First-principles data

According to rev-vdW-DF2, surface-bound SiH3N(CH3)2 on IrSi (011) in the b < a < c axis setting, Si-terminated (remark: a pose with a barely broken bond is lower; some starts fell apart, so it may be short-lived) has a ΔZPE of adsorption of 0.06 eV, a Bader charge on the adsorbate (net) of -0.02 e, a work function change upon adsorption at one adsorbate per 1.57 nm² of -0.88 eV and a maximum harmonic vibrational wavenumber of the adsorbate of 3026 cm-1. At the r²SCAN + T-matrix and Boltzmann transport level, a niobium atom occupying a tin lattice site (Nb_{Sn}) in rutile tin dioxide (defects of charge +1 at 1 × 10²⁰ cm⁻³, no scattering by free electrons or holes) (remark: this method missed its lab check on dopants that give free carriers; the defect's scattering is probably a little low; the change in the bonds probably reaches beyond the atoms calculated) shows a κ_lat perpendicular to c at 300 K of 35.8 W/m-K and a lattice contribution to the thermal conductivity in the c direction at 300 K of 51.6 W/m-K. At the r²SCAN-D4//ωB97X-D3(BJ) level, gaseous Zr(OtBu)4 (name: tetrakis(tert-butoxo)zirconium) (remark: not checked against measurements; the ion is at best metastable) shows an adiabatic electron affinity (AEA) of -0.32 eV and a first VDE of the corresponding monoanion of 1.29 eV. According to r2SCAN, substitutional Cu on the Al sublattice at the Σ9 (221)/[1-10] STGB in CsCl-type RuAl (replacing aluminum 1.7 Å from the grain-boundary plane, one solute atom for every 0.80 nm²) (remark: not checked against measurements) has an E_seg vs. substitutional solute in bulk RuAl (E_seg < 0: segregation favored) of -0.37 eV. At the HSE06 (relaxed in HSE06) level, the V_O+H complex in a-InZnO with In:Zn = 1:3 (remark: a learned potential made the glass; not checked against measurements; leaves out levels buried in the valence band; some of its traps are shallow in r2SCAN, and may ionise in a larger cell) shows a σ(occupied KS defect level) over sites, q = -1 of 0.25 eV. At the r²SCAN ΔSCF on r²SCAN+rVV10 geometries level, a surface Hf atom (bonded to 6 O, and to Ru of the adsorbate; 1.9 Å below the adsorbate-free surface's top heavy atom) beside the adsorbed product of the step O-H* + Ru(EtCp)2 → O-Ru(EtCp)* + EtCpH on hydroxyl-covered monoclinic HfO2(-111) with OH densities of 2.3 nm⁻² (terminal) and 2.3 nm⁻² (bridging) (surface concentration Γ = 0.76 nm⁻²) (remark: its lab check passed, but had no case like this; the product may have lower forms; less sure for a transition metal in a compound) shows a hafnium 4f7/2 core-electron binding energy shift (ΔCEBE) from the same level in the substrate of -0.35 eV, an initial-state term of ΔE_B(Hf 4f7/2) relative to the substrate line of -0.24 eV and a screening component of the substrate-referenced hafnium 4f7/2 binding-energy shift of -0.11 eV. At the ωB97M-V//ωB97X-D3(BJ) level, the gas-phase dissociative electron attachment e⁻ + AlH(SiMe3) → AlH + SiMe3⁻ (remark: not checked against measurements) shows a thermodynamic threshold (T = 0 K) of 0.46 eV. According to B3LYP-D4/C-PCM, aqueous [B(OH)F2-OSiH3]⁻ (before any attack on the bond shown by the dash) (remark: continuum solvation is poor at so high a charge) has a B–O distance to the leaving group of 1.451 angstrom. At the r2SCAN level, a Zn atom (bonded to 4 O; 3.55 Å from the defect) at an O vacancy (charge 0; the missing O was bonded to 3 In and 1 Zn; nearest metals Zn at 1.6 Å, In at 2.0 Å, In at 2.3 Å, In at 2.5 Å and Zn at 3.0 Å) in amorphous InGaZnO4 (a-InGaZnO4) (remark: not checked against measurements; a learned potential made the glass; with the core hole its sign may differ) shows a Zn 1s binding energy shift without final-state effects, relative to the Zn average in the defect-free film of 0.47 eV and a defect-induced initial-state shift in the Zn 1s binding energy of the same atom of -0.02 eV. At the r²SCAN + Boltzmann transport level, fcc Cu(100) with 7.8 Al atoms per nm², deposited at random and annealed (mean of 2 samples, 102 Å² surface cell) (remark: this method missed its lab check; the added atoms have clustered) shows a diffuse scattering fraction 1 - p (0 for specular scattering) of 0.766 and a surface-scattering contribution to the resistivity–thickness product per surface, thick-film limit of 8.75 μΩ cm nm. At the optB88-vdW//r²SCAN+rVV10 level, the reaction O-H* + MoO2Br2 → O-MoOBr2(OH)* on a-TiO2 with an OH site density of 4.1 sites/nm² (surface cell area 1.46 nm²) (remark: not checked against measurements; one patch of a glass that a learned potential made) shows a reaction energy before product desorption, relative to the separated reactants of -1.11 eV. At the r²SCAN+rVV10 level, the reaction O-H* + SiH2(NEt2)2 → O-SiH(NEt2)2* + H2 (first ligand exchange) on α-cristobalite SiO2(101) with a single-silanol density of 4.9 nm⁻² (cell area 1.63 nm²) (remark: charges from the smooth valence density) shows an effective Bader charge at the TS geometry of the O atom taking part in the reaction of -1.55 e and an effective Bader charge at the TS geometry of the Si atom taking part in the reaction of 2.96 e. According to HSE06 on r²SCAN geometries, an O atom (bonded to 1 In and 2 Ga; 3.00 Å from the defect) at an O vacancy (charge +2; the missing O was bonded to 3 In and 1 Ga; nearest metals Ga at 1.9 Å, In at 2.3 Å, In at 2.5 Å, In at 2.5 Å and In at 3.4 Å) in amorphous In-Ga oxide (In:Ga = 3:1) (remark: such values missed their lab check; a learned potential made the glass; includes a lasting rearrangement of the glass) has a ¹⁷O quadrupole coupling C_Q (eQV_zz/h) of 6.27 MHz. At the PBEsol ΔSCF on r²SCAN+rVV10 geometries level, an S atom (bonded to H and C, and to Ti of the surface) of intact adsorbed BuSH on clean (100)-oriented TiN surface (surface concentration Γ = 0.86 nm⁻²) (remark: not checked against measurements) shows a core-level S 2p3/2 binding-energy shift (relative to S bonded to H and C in gaseous BuSH, after adding the adsorbate-free surface's work function) of -1.87 eV. At the r²SCAN+rVV10 level, the reaction Sn (adatom) + Al (top layer) → Sn (top layer) + Al (adatom) (an adatom's exchange into the top layer) on clean AlAs(110) (1.36 nm² cell) shows a zero-point energy correction to the reaction energy of -0.01 eV. At the ωB97M-V/SMD//B3LYP-D4 level, the Si–H bond-breaking step for Si(OSiH3)3-H + HF in aqueous solution (Si native oxide cluster model) (associative attack at 1 molar etchant, with 3 more water molecules included explicitly) (remark: this method missed its lab check) shows a ΔG‡ at 25 °C (maximum rise in G from the reactants or any prior minimum) of 83.3 kJ mol⁻¹, a log₁₀(k_TST/s⁻¹) per bond (25 °C, [etchant] = 1 M) of -1.8 and a log10 of the dilute-limit bimolecular TST rate constant per bond in M⁻¹ s⁻¹ at 25 °C of -1.8. At the r²SCAN + T-matrix and Boltzmann transport level, a substitutional ruthenium atom (Ru_{Si}) in Si (silicon) (charge state 0, 1×10²⁰ defects per cm³) (remark: this method missed its lab check) shows an average phonon-defect scattering rate at 1 THz due to the mass difference only of 0.20 ns⁻¹, an average phonon-defect scattering rate at 1.5 THz due to the mass difference only of 1.3 ns⁻¹, an average phonon-defect scattering rate at 2 THz due to the mass difference only of 6.6 ns⁻¹, an average phonon-defect scattering rate at 3 THz due to the mass difference only of 190 ns⁻¹, an average phonon-defect scattering rate at 4 THz due to the mass difference only of 94 ns⁻¹ and an average phonon-defect scattering rate at 6 THz due to the mass difference only of 55 ns⁻¹. At the B2GP-PLYP-D3(BJ)//ωB97X-D3(BJ) level, the gas-phase dissociative ionization e⁻ + SeCl(SMe) → SeCl + SMe⁺ + 2 e⁻ (remark: not checked against measurements) shows a thermodynamic threshold (T = 0 K) of 11.54 eV. According to transition-state theory on r²SCAN+rVV10, the reaction [C2F3O2]* + Hf(NMe2)4 → NMe2* + [C2F3O2]Hf(NMe2)3* (Hf(NMe2)4 = tetrakis(dimethylamido)hafnium) at a full inhibitor layer of CF3COOH (bound by CF3COOH → C2O2F3* + ½ H2; 6.3 per nm²), less one molecule per cell, on clean ruthenium (0001) surface (lateral cell area 1.57 nm², under 10 Pa of gas) (remark: not checked against measurements; from a constrained structure, not a true saddle; the adsorbed precursor is ionized, so this holds only at about one per cell; with estimated vibrations) has a log10 of the first-order pre-exponential factor for reaction of the adsorbed species in s⁻¹ at 250 °C of 8.6 and a log10[k(250 °C)/s⁻¹] for the adsorbed precursor state reacting of -2.9. According to r²SCAN+rVV10, acetic acid adsorbed on a free monolayer of MoS2, with one top S in 16 missing (0.72 intact molecules per nm²) has a distortion energy of the surface on adsorption of 0.00 eV, an adsorbate deformation energy of 0.01 eV, an interaction energy between the deformed adsorbate and the deformed surface of -0.42 eV and an E_ads,nl (nonlocal dispersion part of the adsorption energy) of -0.24 eV. At the G₀W₀@r²SCAN + r²SCAN+rVV10 relaxation energies level, a carbon atom occupying an indium lattice site (C_{In}) in ordered In0.75Al0.25As (P-43m) (ordered alloy) (remark: spin-orbit coupling matters here, and is left out; not converged with the cell's size; not checked against measurements) shows a trap level E_t − E_v (+/0) of 1.17 eV. According to scalar-relativistic r²SCAN, the isolated neutral V–W diatomic system (for the lowest state found, signed by the polarity of the tungsten end) has a dipole moment at R = 0.3 Å of -0.38 D, a dipole moment at R = 0.35 Å of 0.61 D, a dipole moment at R = 0.4 Å of 0.74 D, a dipole moment at R = 0.45 Å of -2.39 D, a dipole moment at R = 0.5 Å of 1.99 D and a dipole moment at R = 0.6 Å of 4.05 D. At the LDA level, HfO2 in the tetragonal P42/nmc phase with 9.38% scandium and 9.38% phosphorus substitution on the cation sublattice (zero pressure, one Hf26Sc3P3O64 SQS) (remark: the same calculation in r2SCAN+rVV10 missed its lab check; the tetragonal cell is distorted, and is tetragonal only on average; the cell is held, and may deform if free) shows a tr(ε^S)/3 (static, relative) of 33.6, a smallest principal component of the clamped static dielectric tensor of 21.9, an intermediate principal static dielectric constant at constant strain of 30.0 and a greatest principal value of the static relative permittivity tensor at zero strain change of 48.8. According to RPBE on rescaled PBEsol geometries, brittle cleavage along a (110) sheet of Pd solutes occupying Fe lattice sites in Fe (iron) (Im-3m) (Pd coverage 4.55 atoms nm⁻² or 1 per 4 primitive 1×1 cells, no net cell charge, cleavage through a 1.97 Å interlayer gap) (remark: the same calculation in PBEsol missed its lab check) has a change in relaxed cleavage energy per palladium atom (energy of segregation from the crystal to the cleaved surface, negative means embrittlement) of -0.80 eV and a relative change in relaxed cleavage energy compared with the pristine crystal of -12.6 %.